Calculated properties

CaNi2CuGa4 (R-3m, #166) by r2SCAN -> Ni quadrupolar coupling magnitude 3.48 MHz, Ni NQR frequency ν_NQR (highest line) 1.74 MHz, electric field gradient Vzz at Cu -0.90 ×10²¹ V/m², asymmetry parameter of the electric field gradient at Cu 0.00, Cu quadrupolar coupling magnitude 4.80 MHz, Cu NQR frequency ν_NQR (highest line) 2.40 MHz
α-germanium monosulfide by r²SCAN+rVV10 -> single-crystal elastic constant C11 48.9 GPa, single-crystal elastic constant C12 15.8 GPa, single-crystal elastic constant C13 7.4 GPa, single-crystal elastic constant C22 102 GPa, single-crystal elastic constant C23 38.9 GPa, single-crystal elastic constant C33 42.7 GPa
CaNiMoO(PO4)2 (Pnma, #62) by r²SCAN+U -> single-crystal elastic constant C11 172 GPa, single-crystal elastic constant C12 68.1 GPa, single-crystal elastic constant C13 55.5 GPa, single-crystal elastic constant C22 277 GPa, single-crystal elastic constant C23 29.6 GPa, single-crystal elastic constant C33 84.4 GPa
Ta2Co3P (P63/mmc) by r2SCAN -> resistivity × MFP, worst axis 19.9 ×10⁻¹⁶ Ω m², transport spin polarisation 2 %
Sr2YMg (P4mm) by r2SCAN -> saturation magnetization 0.092 T, spin polarization P at the Fermi energy 47 %
ZnBe3Te4 (P-43m, #215) by r2SCAN -> K/G 1.55, longitudinal sound velocity 4.51 km/s, speed of sound (transverse waves) 2.65 km/s, average sound velocity 2.94 km/s, ΘD 303 K, lower limit of lattice thermal conductivity 0.65 W/m-K
Na7USe6 (R3, #146) by r²SCAN+rVV10 -> electron occupation of the 6d subshell per uranium atom 2.6, electron occupation of the 5f subshell per uranium atom 2.8, occupied U 5f band center relative to the valence band maximum -0.56 eV, electron occupation of the 4p subshell per selenium atom 4.9, occupied Se 4p band center relative to the valence band maximum -1.25 eV
Sr2UO5 (P21/c, #14) by r2SCAN -> single-crystal elastic constant C46 -0.5 GPa
Sr3CaCu2O6 (Cm) by r2SCAN -> net magnetization 0.00 μB per atom
C26H24N2O4 (P-1, #2) by r²SCAN+rVV10 shifted to the HSE06 gap -> static refractive index n(0) 1.78, ion-clamped dielectric constant 3.16, refractive index at 589 nm 1.82, double refraction at long wavelengths 0.425, birefringence at a wavelength of 589 nm 0.472, νd 24
Y2GaAlC (P4/mmm, #123) by r2SCAN -> cell volume per atom 19.3 Å3/atom
MnAl2Sb2(PO4)6 (R-3, #148) by r²SCAN+U -> single-crystal elastic constant C15 7.1 GPa